Simulation summary

crystal & space group & case & functional & remark & defect formation enthalpy ΔHf [eV] \\
\hline
SrMg6Al2 & P4/mmm, no. 123 & neutral point defect Va_Al, 72 atoms per supercell, pure elements as reference & HSE & doubtful: it includes the strain energy of another functional's geometry & 0.67 \\
HfZr2S3Se3 & - & neutral point defect Va_S (next to 1 Hf and 2 Zr) in a sheet, 27 atoms per supercell, pure elements as reference & HSE & doubtful: it includes the strain energy of another functional's geometry & 3.67 \\
SrPt5Sb & P-1, no. 2 & neutral point defect Sb_Pt (site 2 of 5), 42 atoms per supercell, pure elements as reference & r2SCAN+SOC & doubtful: it includes the strain energy of another functional's geometry & 0.84 \\
TiTaNb2Co12 & R3m, no. 160 & neutral point defect Ti_Co (next to 8 Co, 3 Nb and 1 Ti), 48 atoms per supercell, pure elements as reference & r²SCAN & doubtful: the cells may differ in a second way, such as a distortion that only some of them made, so their differences needn't come from the stated change & 0.26 \\
YSc5InN7 & Cm & neutral N vacancy (site 2 of 7), 28-atom cell, from the pure elements & r²SCAN & - & 3.23 \\
RuRhAl12 & Amm2, no. 38 & neutral point defect B_i, 28 atoms per supercell, pure elements as reference & HSE & doubtful: it includes the strain energy of another functional's geometry & 1.44 \\
Ba3Au & Cmcm, no. 63 & neutral point defect Va_Au, Au-rich limit, 24-atom supercell & MS-B86bl & doubtful: it includes the strain energy of another functional's geometry & 1.59 \\
HfTiGe & I4/mmm, no. 139 & neutral point defect B_i, 30 atoms per supercell, pure elements as reference & GGA-PBEsol & - & -0.24 \\
SrIn5 & F-43m, no. 216 & neutral point defect Sr_In (6-fold site), In-rich limit, 24-atom supercell & r2SCAN+rVV10 & doubtful & 0.97 \\
MgCdZnSe3 & P3m1, no. 156 & neutral point defect Cd_Zn (site 2 of 2), 48 atoms per supercell, pure elements as reference & GGA-PBEsol & - & 0.10 \\
Tl2PbHfS4 & C2/c, no. 15 & neutral point defect S_i, 32 atoms per supercell, pure elements as reference & r2SCAN+rVV10 & - & 1.11 \\
ScGeSbTe4 & P1 & neutral Te vacancy (next to 2 Ge and 3 Sb), 28-atom cell, from the pure elements & HSE & doubtful: it includes the strain energy of another functional's geometry & 1.14 \\
Cd5Zn3Se6Te2 & R3m & neutral Te interstitial, 48-atom cell, from the pure elements & r2SCAN+SOC & doubtful: it includes the strain energy of another functional's geometry & 1.58 \\
ZrNb5N6 & R32, no. 155 & neutral point defect O_i, 48 atoms per supercell, pure elements as reference & HSE & doubtful: it includes the strain energy of another functional's geometry & 0.84 \\
MgLaSn & P63/mmc, no. 194 & neutral point defect Va_Mg, 36 atoms per supercell, pure elements as reference & r²SCAN & doubtful: it includes the strain energy of another functional's geometry & 0.73 \\
CaAg2TeSe4 & Imma, no. 74 & neutral point defect Va_Ag (site 2 of 2), 32 atoms per supercell, pure elements as reference & LDA & doubtful: it includes the strain energy of another functional's geometry & 0.29 \\
Sc4AuZnGa2 & R-3m & neutral Sc vacancy (next to 3 Au, 4 Ga and 1 Zn), 32-atom cell, from the pure elements & HSE & doubtful: it includes the strain energy of another functional's geometry & 1.93 \\
NbCo4Au & F-43m, no. 216 & neutral point defect Nb_Au, 24 atoms per supercell, pure elements as reference & r²SCAN & - & -0.58 \\
Sr5Sn3 & Fmmm, no. 69 & neutral point defect H_i, Sn-rich limit, 32-atom supercell & r²SCAN & - & -0.81 \\
Ta8Ir & I4/mmm, no. 139 & neutral point defect Ir_Ta (14-fold site), Ta-rich limit, 27-atom supercell & r²SCAN & - & 1.07 \\
YZr11 & P6/mmm, no. 191 & neutral point defect Va_Zr (next to 2 Y and 10 Zr), Zr-rich limit, 36-atom supercell & PET-MAD-S 1.6 (machine-learned potential) & - & 1.94 \\
Ag3SnSe3 & R-3, no. 148 & neutral point defect Se_Sn, 28 atoms per supercell, pure elements as reference & SevenNet-0 (machine-learned potential) & - & 1.61 \\
GaSI & Pmn21, no. 31 & neutral point defect Va_S, 36 atoms per supercell, pure elements as reference & rVV10 & - & 2.65 \\
Hf2SnSb3 & P-4m2 & neutral Sb vacancy (5-fold site), 24-atom cell, from the pure elements & HSE & doubtful: it includes the strain energy of another functional's geometry & 2.56 \\
ordered Sc0.5Al0.5N & P2/m, no. 10 & neutral point defect Va_Sc (site 2 of 3), 32 atoms per supercell, pure elements as reference & PET-OMat-S (machine-learned potential) & - & 8.84 \\
Y10Ga3Bi3 & P-62m, no. 189 & neutral point defect Va_Y (next to 2 Bi, 3 Ga and 10 Y), 32 atoms per supercell, pure elements as reference & GGA-PBEsol & - & 3.33 \\
Mg9InSn2 & P4/mmm & neutral Sn interstitial, 24-atom cell, from the pure elements & optB86b-vdW & doubtful: it includes the strain energy of another functional's geometry & 1.95 \\
ordered MoS0.5Te1.5 & P3m1, no. 156 & neutral point defect Va_Te (site 2 of 3), 24 atoms per supercell, pure elements as reference & MS-B86bl & doubtful: it includes the strain energy of another functional's geometry & 2.36 \\
SrBi2O6 & P63/mcm & neutral O vacancy, 36-atom cell, from the pure elements & MACE-MPA-0 (machine-learned potential) & - & 1.49 \\
Y4ZnN3 & P63/mmc, no. 194 & neutral point defect Va_Y (6-fold site), 48 atoms per supercell, pure elements as reference & r²SCAN & - & 4.51 \\
RbGeO6I & P312, no. 149 & neutral point defect Ar_i, 27 atoms per supercell, pure elements as reference & SevenNet-l3i5+D3(BJ) (machine-learned potential) & - & 0.09 \\
NbCo2Al3 & P4/mmm, no. 123 & neutral point defect Va_Al (4-fold site), 24 atoms per supercell, pure elements as reference & HSE & doubtful: it includes the strain energy of another functional's geometry & 3.22 \\